DFT results

O interstitial defect in the vicinity of the orthorhombic Hf₀.₅Zr₀.₅O₂(100)/a-SiO₂ interface, 0.4 Å into the orthorhombic Hf0.5Zr0.5O2 from interface 2, bonded to 1 Hf + 1 Si + 1 Zr at charge +2, bonded to 1 Hf + 1 Si + 1 Zr at charge -2 | TASK (remark: one site in one model; shallow levels aren't counted; its rebonding leaves an atom further out short of a bond; the defect moves or rebonds away from this site; its depth differs with its charge) | stable charge with the Fermi level at the VBM of orthorhombic Hf0.5Zr0.5O2 2 e | stable charge with the Fermi level at the CBM of orthorhombic Hf0.5Zr0.5O2 -2 e
amorphous Y2Si2O7, reaction Si-O + HF → Si-F + H-O of one molecule with one Si-O bond, at one 1.64 Å bond picked as typical, with the attacked Si bonded to 4 O, and the leaving O to 2 Si at an angle of 134° to the bond | rev-vdW-DF2 on r2SCAN+rVV10 geometries (remark: the same calculation in r2SCAN+rVV10 missed its lab check on reaction energies; a learned potential made the glass; the search is unsure in glasses with a metal) | reaction energy (from the free gas and the empty glass, negative if favourable) 0.77 eV
gallium aluminum nitride GaAl₇N₈ (space group Cm, No. 8), point defect Li_{Ga}, ordered compound, μi set to the pure elements | rev-vdW-DF2 with HSE06 band edges (remark: not checked against measurements) | formation energy with Fermi level in mid gap 1.94 eV | most stable charge with Fermi level in mid gap -2 e
bare In0.5Ga0.5As(110), C atom (bonded to H and 2 C) of intact adsorbed acetylacetone (enol), coverage 0.69 per nm² | r2SCAN ΔSCF on r2SCAN+rVV10 geometries (remark: its lab check passed, but had no case like this; the alloy is an ordered stand-in; less sure, as electrons probably drifted into a level that the hole pulls down) | core-level C 1s binding energy (from the vacuum level of the adsorbate-free surface, calibrated to one measured line) 289.93 eV
elementary step CHCO* + * → CHC* + O* on Ir(100) | rev-vdW-DF2 (remark: this method missed its lab check) | activation barrier from the adsorbed reactant 1.57 eV
tetragonal SrTiO₃(001) in a reconstructed, hydroxylated SrO-terminated form with OH shared between two Sr and lattice OH, after Br substitution of 5.0 OH nm⁻², 1.21 nm^2 surface supercell | r2SCAN+rVV10 (remark: a rebuilt layer, which a real surface needn't reach) | mean Bader charge before the modification (surface Ti bonded to 1 Br of the added atoms) 2.33 e | mean Bader charge after the modification (surface Ti bonded to 1 Br of the added atoms) 2.27 e | mean length of the intact back bonds to O before the modification (surface Ti bonded to 1 Br of the added atoms) 1.930 Å | mean length of the intact back bonds to O after the modification (surface Ti bonded to 1 Br of the added atoms) 1.914 Å
clean Ta(110) surface after uptake of 6.5 O atoms/nm², removal of one surface atom as TaO2(g), 0.92 nm^2 surface supercell | rev-vdW-DF2//r2SCAN+rVV10 (remark: not checked against measurements; an upper bound) | removal energy (at the easiest site found, with any ligands taken from the surface) 8.80 eV
titanium aluminum nitride Ti₂AlN (space group P6₃/mmc, No. 194), sodium diffusing interstitially | optB86b-vdW on r2SCAN geometries (remark: not checked against measurements) | migration barrier (within the (001) plane) 0.21 eV | upper bound on the migration barrier (in all three dimensions) 6.35 eV | solution energy at the highest saddle (against bulk Na) 4.98 eV